1. amorphous InGaZnO4, O atom (bonded to 1 In, 1 Ga and 1 Zn; 3.08 Å from the defect) at an O vacancy holding one H (charge -1; as H on metal; the missing O was bonded to 1 In and 3 Zn; nearest metals Zn at 1.7 Å, Zn at 1.9 Å, Zn at 2.6 Å, In at 3.1 Å and Ga at 3.3 Å): DFT-r2SCAN (remark: such values missed their lab check; a learned potential made the glass; metals trap two of the electrons, and in HSE06 such forms are almost never as stable as charge +1) ¹⁷O quadrupolar coupling constant C_Q 4.89 MHz, asymmetry η_Q of the quadrupole coupling tensor 0.34